CH<sub>3</sub>–Si(111) with 100% coverage of the atop sites, N atom (in N2O; bonded to N, and to C of the surface) of reacted N2O (turned into CH3N2O (with CH3 from the slab, on Si)), adsorption density 0.87 nm⁻²; r2SCAN ΔSCF on r2SCAN+rVV10 geometries (remark: not checked against measurements; other products may be lower); initial-state N 1s CLS vs N bonded to N in N<sub>2</sub>O(g): -1.07 eV
amorphous In-Ga oxide (In:Ga = 1:5), O atom (bonded to 3 Ga; 3.32 Å from the defect) at interstitial H (charge +1; as a hydroxyl; nearest metals Ga at 2.3 Å, Ga at 2.5 Å, Ga at 2.6 Å, Ga at 2.7 Å and Ga at 2.9 Å); HSE06 on r2SCAN geometries (remark: such values missed their lab check; a learned potential made the glass); ¹⁷O C_Q: 5.11 MHz
an uncharged 180° domain wall in a CuInP2S6-type monolayer of CuGaP2S6, started between two rows of mobile ions, two walls per 2 cells; DFT (PBEsol) (remark: not checked against measurements; the wall may be at a saddle, and functionals differ widely); domain wall energy (negative if stripe domains are favored): -7.85 meV/Å; peak polar displacement between the walls normalised to that of the uniformly polarised layer: 1.02
a-Ga-Zn-O (cation ratio Ga:Zn = 5:1), O atom (bonded to 2 Ga and 1 Zn; 2.51 Å from the defect) at interstitial H (charge -1; as H on metal; nearest metals Zn at 1.7 Å, Ga at 1.7 Å, Zn at 2.5 Å, Ga at 2.9 Å and Ga at 3.1 Å); r2SCAN meta-GGA (remark: not checked against measurements; a learned potential made the glass; usually not the lowest form at this charge; without the cell's charged background, about 0.2 eV higher per unit of positive charge; with the core hole its sign may differ); initial-state ΔBE(O 1s) vs. the O mean in the defect-free film: -0.04 eV; initial-state O 1s core-level binding energy shift relative to the same atom in the defect-free structure: -0.29 eV
Hf (#194), bound vacancy–chlorine pair; PBEsol on rescaled r2SCAN geometries (remark: not checked against measurements); log₁₀ c<sub>v</sub> for 50% Cl trapping at 100 °C (c<sub>v</sub> in vacancies per host atom): -15.7; log₁₀ c<sub>v</sub> for 50% Cl trapping at 400 °C (c<sub>v</sub> in vacancies per host atom): -9.2; log₁₀ c<sub>v</sub> for 50% Cl trapping at 800 °C (c<sub>v</sub> in vacancies per host atom): -6.2
dissociation step H<sub>2</sub>(a) → 2 H(a) over Ir(211) with an acac surface density of 2.2 nm⁻², 1.82 nm² cell, acac: acetylacetonate; optB88-vdW//rev-vdW-DF2 (remark: the same calculation in rev-vdW-DF2 missed its lab check on clean surfaces' barriers; the saddle is mainly another motion than the bond's breaking; the clean surface's value is doubtful; the clean surface's cell may differ in width); change in transition-state energy from the clean surface, with both energies relative to the gas: 0.06 eV
substitutional chlorine impurity (Cl_O) in amorphous In-Ga-Zn-O of composition In:Ga:Zn = 4:1:1, 4-fold O site, pre-defect In–O distances 2.12/2.15/2.17/2.20 Å; HISS (remark: a learned potential made the glass; not checked against measurements; one site in one model; includes a lasting rearrangement of the glass); ΔE<sub>rxn</sub> of O vacancy filling (½Cl<sub>2</sub> reference, charge 0 → +1, E<sub>F</sub> = E<sub>C</sub>, negative when favored): -2.38 eV; ΔE<sub>rxn</sub> of O vacancy filling (½Cl<sub>2</sub> reference, charge +2 → +1, E<sub>F</sub> = E<sub>C</sub>, negative when favored): -1.35 eV
amorphous indium gallium zinc oxide with an atomic ratio of In:Ga:Zn = 1:4:1, Ga atom (bonded to 4 O at 1.81 to 1.94 Å), defect-free, melt-quenched sample 5; LAK on r2SCAN geometries (remark: such values missed their lab check; a learned potential made the glass); ⁷¹Ga quadrupole coupling constant (C_Q): 17.5 MHz
a-In-Zn-O (cation ratio In:Zn = 1:2), O atom (bonded to 1 In and 3 Zn; 3.23 Å from the defect) at an O vacancy holding one H (charge -1; as H on metal; the missing O was bonded to 1 In and 3 Zn; nearest metals Zn at 1.9 Å, Zn at 2.1 Å, In at 2.3 Å, Zn at 2.4 Å and Zn at 2.8 Å); r2SCAN meta-GGA (remark: not checked against measurements; a learned potential made the glass; it may ionize in a larger cell; metals trap two of the electrons, and in HSE06 such forms are almost never as stable as charge +1; without the cell's charged background, about 0.2 eV higher per unit of positive charge; with the core hole its sign may differ); initial-state ΔBE(O 1s) vs. the O mean in the defect-free film: 0.51 eV; initial-state O 1s core-level binding energy shift relative to the same atom in the defect-free structure: -0.16 eV
gaseous WF6(NMe3), name: hexafluoro(trimethylamine)tungsten; binary-encounter-Bethe (BEB) theory on G0W0 levels//ωB97X-D3(BJ) (remark: not checked against measurements); electron-impact TICS at 12 eV: 0.0254 Å²; electron-impact TICS at 15 eV: 0.569 Å²; electron-impact TICS at 20 eV: 4.23 Å²; electron-impact TICS at 30 eV: 11.2 Å²; electron-impact TICS at 50 eV: 18.2 Å²; electron-impact TICS at 70 eV: 20.8 Å²
bimolecular gas-phase abstraction step GeH<sub>3</sub> + WOCl<sub>4</sub> → GeH<sub>3</sub>Cl + WOCl<sub>3</sub>; PBE0-D3(BJ)//ωB97X-D3(BJ) (remark: the same calculation in ωB97M-V missed its lab check on transition metals' reaction enthalpies; strong spin-orbit coupling is left out); heat of reaction ΔH at 298 K: -118.8 kJ mol⁻¹
a-ZrO<sub>2</sub>, reaction Zr-O + HBr → Zr-Br + H-O of one molecule with one Zr-O bond, initial state with the molecule next to one 1.96 Å bond chosen for a low-lying TS, where the attacked Zr has 6 O neighbors and the leaving O has 2 Zr, at 146° to that bond; r2SCAN+rVV10 (remark: a learned potential made the glass; other bonds change too); Zr–O distance (attacked atom to leaving atom): 2.08 Å; Zr···Br separation of the attacked centre and the guest molecule's Br: 2.99 Å; separation of the migrating hydrogen from the molecule-derived bromine: 1.44 Å; distance between the leaving O and the transferred H: 2.10 Å
short-circuited metal-insulator-metal stack (metal: Mo(110), insulator: wurtzite Al<sub>0.75</sub>Y<sub>0.25</sub>N(0001)), 8 ML (cation planes), zigzag-chain ordering of the minority cation, bcc Mo coherently strained to the film, one domain; TASK on r2SCAN+rVV10 geometries (remark: the same calculation in HSE06 missed its lab check; the electrode is strained by up to 5.1%; an interface reacted); φ<sub>Bn</sub> at the interface where P points from the electrode into the film: 1.53 eV; Schottky barrier for electrons Φ<sub>Bn</sub> (P toward the contact): 2.31 eV; hole barrier Φ<sub>h</sub> at the interface with negative bound polarization charge: 2.78 eV; hole injection barrier at the electrode to which the polarization points: 2.01 eV
inward diffusion of F at the Ni/Si-terminated NiSi(010) surface, axes b < a < c, 1.7 F atoms/nm², from its most stable site on the surface to that up to 2.15 Å deep; r2SCAN+rVV10 on rescaled rev-vdW-DF2 geometries (remark: not checked against measurements; the saddle leads to a state with a displaced host atom); overall activation barrier E<sub>a</sub> (not ZPE-corrected): 4.10 eV
anatase TiO<sub>2</sub> (#141), substitutional Co on the Ti site, spin state with total moment 2 μB for defect charge +1 and 1 μB for defect charge 0; r2SCAN meta-GGA (remark: the same atoms are lower as another defect; the host itself traps this carrier about as well; this method missed its lab check); charge-state transition level (0/1+) referenced to the VBM: 0.46 eV; charge-state transition level (0/1+) under the CBM: 2.06 eV
surface reaction TiF<sub>3</sub>_ads → TiF<sub>2</sub>_ads + F_ads on Ti<sub>5</sub>Si<sub>3</sub>(0001), Si/Ti termination; r2SCAN+rVV10//rev-vdW-DF2 (remark: the same calculation in rev-vdW-DF2 missed its lab check; run without spin, with rev-vdW-DF2's change with spin added; the program warned about an electronic state); activation energy from the adsorbed reactant: 0.66 eV